Calculated properties

gas-phase reaction ZnH(SiH3) → Zn(SiH3) + H; a collision-limit estimate on CCSD(T)//PBE0-D3(BJ) (remark: not checked against measurements); upper bound on log10(k∞/s⁻¹) at 200 °C: -19.3; upper bound on log10(k∞/s⁻¹) at 300 °C: -13.0; upper bound on log10(k∞/s⁻¹) at 400 °C: -8.5
gas-phase reaction ZrEt(OMe)3 → Zr(OMe)3 + Et; a collision-limit estimate on ωB97M-V//PBE0-D3(BJ) (remark: not checked against measurements); upper bound on log10(k∞/s⁻¹) at 200 °C: -10.5; upper bound on log10(k∞/s⁻¹) at 300 °C: -5.1; upper bound on log10(k∞/s⁻¹) at 400 °C: -1.4
gas-phase reaction Sn(SMe)4 → Sn(SMe)3 + SMe; a collision-limit estimate on CCSD(T)//PBE0-D3(BJ) (remark: not checked against measurements); upper bound on log10(k∞/s⁻¹) at 200 °C: -10.7; upper bound on log10(k∞/s⁻¹) at 300 °C: -5.3; upper bound on log10(k∞/s⁻¹) at 400 °C: -1.6
gas-phase reaction Hf(SiMe3)(NMe2)3 → Hf(NMe2)3 + SiMe3; a collision-limit estimate on PBE0-D3(BJ) (remark: not checked against measurements); upper bound on log10(k∞/s⁻¹) at 200 °C: -10.6; upper bound on log10(k∞/s⁻¹) at 300 °C: -5.3; upper bound on log10(k∞/s⁻¹) at 400 °C: -1.6
gas-phase reaction Ta(NEt)(OH)3 → Ta(NEt)(OH)2 + OH; a collision-limit estimate on ωB97M-V//PBE0-D3(BJ) (remark: not checked against measurements); upper bound on log10(k∞/s⁻¹) at 200 °C: -38.4; upper bound on log10(k∞/s⁻¹) at 300 °C: -28.5; upper bound on log10(k∞/s⁻¹) at 400 °C: -21.6
gas-phase reaction GeMe3(OMe) → GeMe2(OMe) + Me; a collision-limit estimate on r2SCAN-D4//PBE0-D3(BJ) (remark: not checked against measurements); upper bound on log10(k∞/s⁻¹) at 200 °C: -15.0; upper bound on log10(k∞/s⁻¹) at 300 °C: -9.2; upper bound on log10(k∞/s⁻¹) at 400 °C: -5.0
the gas-phase reaction Ru(MeCp)2 → Ru(MeCp) + MeCp; a collision-limit estimate on ωB97M(2)//PBE0-D3(BJ) (remark: not checked against measurements; far from the other functionals); upper bound on log10(k∞/s⁻¹) at 200 °C: -46.7; upper bound on log10(k∞/s⁻¹) at 300 °C: -34.8; upper bound on log10(k∞/s⁻¹) at 400 °C: -26.3
gas-phase reaction BMe2(OH) → BMe2 + OH; a collision-limit estimate on PBE0-D3(BJ) (remark: not checked against measurements); upper bound on log10(k∞/s⁻¹) at 200 °C: -48.1; upper bound on log10(k∞/s⁻¹) at 300 °C: -36.4; upper bound on log10(k∞/s⁻¹) at 400 °C: -28.2
gas-phase reaction ReCp(CO)2(SMe2) → ReCp(CO)(SMe2) + CO; a collision-limit estimate on PBE0-D3(BJ) (remark: not checked against measurements); upper bound on log10(k∞/s⁻¹) at 200 °C: -14.0; upper bound on log10(k∞/s⁻¹) at 300 °C: -8.3; upper bound on log10(k∞/s⁻¹) at 400 °C: -4.3
the gas-phase reaction SnF4(thf) → SnF4 + THF, thf: tetrahydrofuran; a collision-limit estimate on PBE0-D3(BJ) (remark: not checked against measurements); upper bound on log10(k∞/s⁻¹) at 200 °C: 7.7; upper bound on log10(k∞/s⁻¹) at 300 °C: 9.4; upper bound on log10(k∞/s⁻¹) at 400 °C: 10.7
the gas-phase reaction NiCl2(AsH3) → NiCl2 + AsH3; a collision-limit estimate on ωB97M-V//PBE0-D3(BJ) (remark: not checked against measurements); upper bound on log10(k∞/s⁻¹) at 200 °C: 8.9; upper bound on log10(k∞/s⁻¹) at 300 °C: 10.0; upper bound on log10(k∞/s⁻¹) at 400 °C: 10.8
the gas-phase reaction NI → N + I; a collision-limit estimate on r2SCAN-D4//PBE0-D3(BJ) (remark: not checked against measurements); upper bound on log10(k∞/s⁻¹) at 200 °C: -5.4; upper bound on log10(k∞/s⁻¹) at 300 °C: -1.9; upper bound on log10(k∞/s⁻¹) at 400 °C: 0.6
gas-phase reaction Mo(CO)5(PF3) → Mo(CO)4(PF3) + CO; a collision-limit estimate on ωB97M(2)//PBE0-D3(BJ) (remark: not checked against measurements); upper bound on log10(k∞/s⁻¹) at 200 °C: -1.4; upper bound on log10(k∞/s⁻¹) at 300 °C: 1.9; upper bound on log10(k∞/s⁻¹) at 400 °C: 4.2
the gas-phase reaction Cu(hfac)(C2Me2) → Cu(hfac) + butyne, C2Me2: 2-butyne, butyne: 2-butyne, hfac: hexafluoroacetylacetonato; a collision-limit estimate on ωB97M-V//PBE0-D3(BJ) (remark: not checked against measurements); upper bound on log10(k∞/s⁻¹) at 200 °C: 1.1; upper bound on log10(k∞/s⁻¹) at 300 °C: 4.2; upper bound on log10(k∞/s⁻¹) at 400 °C: 6.3
gas-phase reaction [ZrPh4]2 → 2 ZrPh4; a collision-limit estimate on ωB97M(2)//PBE0-D3(BJ) (remark: not checked against measurements); upper bound on log10(k∞/s⁻¹) at 200 °C: 10.2; upper bound on log10(k∞/s⁻¹) at 300 °C: 12.4
gas-phase reaction Cr(nacnac)3 → Cr(nacnac)2 + nacnac, nacnac: N,N'-dimethyl-2,4-pentanediiminato; a collision-limit estimate on PBE0-D3(BJ) (remark: not checked against measurements); upper bound on log10(k∞/s⁻¹) at 200 °C: -8.0; upper bound on log10(k∞/s⁻¹) at 300 °C: -2.6; upper bound on log10(k∞/s⁻¹) at 400 °C: 1.1
the gas-phase reaction Ca(acnac)2 → Ca(acnac) + acnac, acnac: 4-methylamino-3-penten-2-onato; a collision-limit estimate on ωB97M-V//PBE0-D3(BJ) (remark: not checked against measurements); upper bound on log10(k∞/s⁻¹) at 200 °C: -32.0; upper bound on log10(k∞/s⁻¹) at 300 °C: -22.9; upper bound on log10(k∞/s⁻¹) at 400 °C: -16.5
gas-phase reaction PH2(NHtBu) → PH2 + NHtBu; a collision-limit estimate on r2SCAN-D4//PBE0-D3(BJ) (remark: not checked against measurements); upper bound on log10(k∞/s⁻¹) at 200 °C: -11.2; upper bound on log10(k∞/s⁻¹) at 300 °C: -5.9; upper bound on log10(k∞/s⁻¹) at 400 °C: -2.2
the gas-phase reaction MnCp(C2H4)(CO)2 → MnCp(CO)2 + C2H4; a collision-limit estimate on r2SCAN-D4//PBE0-D3(BJ) (remark: not checked against measurements; a ground state's spin is unsure); upper bound on log10(k∞/s⁻¹) at 200 °C: 4.0; upper bound on log10(k∞/s⁻¹) at 300 °C: 6.8; upper bound on log10(k∞/s⁻¹) at 400 °C: 8.7
gas-phase reaction CCl → C + Cl; a collision-limit estimate on r2SCAN-D4//PBE0-D3(BJ) (remark: not checked against measurements); upper bound on log10(k∞/s⁻¹) at 200 °C: -31.0; upper bound on log10(k∞/s⁻¹) at 300 °C: -22.9; upper bound on log10(k∞/s⁻¹) at 400 °C: -17.2
gas-phase reaction AlCl2(NHEt) → AlCl2 + NHEt; a collision-limit estimate on r2SCAN-D4//PBE0-D3(BJ) (remark: not checked against measurements); upper bound on log10(k∞/s⁻¹) at 200 °C: -23.8; upper bound on log10(k∞/s⁻¹) at 300 °C: -16.3; upper bound on log10(k∞/s⁻¹) at 400 °C: -11.0
gas-phase reaction IrCp(CO)(PMe3) → IrCp(CO) + PMe3; a collision-limit estimate on ωB97M(2)//PBE0-D3(BJ) (remark: not checked against measurements; a ground state's spin is unsure); upper bound on log10(k∞/s⁻¹) at 200 °C: -16.3; upper bound on log10(k∞/s⁻¹) at 300 °C: -10.1; upper bound on log10(k∞/s⁻¹) at 400 °C: -5.7
gas-phase reaction Cr(CO)6 → Cr(CO)5 + CO; a collision-limit estimate on PBE0-D3(BJ) (remark: not checked against measurements); upper bound on log10(k∞/s⁻¹) at 200 °C: -1.3; upper bound on log10(k∞/s⁻¹) at 300 °C: 2.2; upper bound on log10(k∞/s⁻¹) at 400 °C: 4.7
gas-phase reaction HfBr4 → HfBr3 + Br; a collision-limit estimate on ωB97M(2)//PBE0-D3(BJ) (remark: not checked against measurements); upper bound on log10(k∞/s⁻¹) at 200 °C: -30.8; upper bound on log10(k∞/s⁻¹) at 300 °C: -22.3; upper bound on log10(k∞/s⁻¹) at 400 °C: -16.4